Calculated properties

Crystal  Space group  Case  Method  Result
MnTiO4  Cmmm  (010) surface  r²SCAN+U  IP 7.43 eV
AgAu2NbTe4  P-42m  -  HSE06  computed E_g 1.47 eV
Cd2Ge2AsP3  C2  -  r2SCAN  compression modulus 70 GPa
NaCoPdO4  Imma  -  HSE06  highest Γ-point phonon frequency without LO–TO splitting (HSE06) 671 cm⁻¹; IR intensity of the strongest mode (HSE06) 1468 km/mol per formula unit; total IR intensity per unit volume (HSE06) 54.83 km/mol per Å³; HSE06 intensity of the strongest IR band as a share of the total IR intensity 35 %; HSE06 frequency of the most intense IR mode 527 cm⁻¹
Zn6Mn5Ge3N14  R3  j: 0.85, double counting: fixed, bands: r2scan, kelvin: 600, wavelength: 5000  r²SCAN+DMFT at 600 K with J = 0.85 eV, no U on the anions and a fixed double counting  PM-phase bandgap E_g in the DMFT calculation of optical spectra 0.0 eV; reflectivity at 5000 nm (DMFT) 69 %; absorption coefficient at a wavelength of 5000 nm from dynamical mean-field theory 14.0 per μm; ∫σ_DMFT(ω)dω/∫σ_band(ω)dω for ħω below 0.5 eV 75 %; DMFT-calculated solar-weighted absorptance of the optically smooth metal 65 %; visible light transmittance of a 10 nm metal film (DMFT) 50 %
Li2Si2O5  Aem2  -  r2SCAN  κ_L along the highest-κ direction at 300 K (r2SCAN, BTE) 14.50 W m⁻¹ K⁻¹
Cu7AuAl16  Fm-3m  -  r2SCAN  mean atomic volume 16.0 Å³/atom
Ti3Ni11H2  Cmmm  -  r2SCAN  computed E_g 0.00 eV
Cs2CuSbSe4  Fddd  -  r2SCAN  compression modulus 12 GPa
BaCdOS  P6_3mc  -  mBJ  computed difference between the lowest direct gap and the fundamental band gap in mBJ 0.00 eV
Al4Si3O12  I-42d  -  r2SCAN  theoretical density 3.59 g/cm3; ΔE vs. competing phases 20 meV atom⁻¹; cohesive energy 6.45 eV per atom
TiAl7  P4/mmm  (001) surface plane  r2SCAN  surface energy σ 1.02 J/m^2